DFT results

crystal, space group, method, plasma energy ħω_p [eV], square root of the mean-square Fermi velocity [×10⁵ m/s], ρλ [×10⁻¹⁶ Ω m²], minimum unscreened plasma frequency [eV], Drude plasma energy (maximum over directions) [eV], resistivity × MFP along the best axis [×10⁻¹⁶ Ω m²]
Zr2VNi, P4/mmm, DFT (r2SCAN), 3.08, 2.36, 14.4, 2.76, 3.23, 13.2
Mg5Ni, Pmma, DFT (r2SCAN), 5.10, 7.01, 14.0, 5.02, 5.22, 13.6